CuPt-ordered InGaP2 [R3m], carriers: electrons by a thermal average over PBEsol's bands (fitted to HSE06's) -> electron conductivity effective mass (HSE06) 0.133 mₑ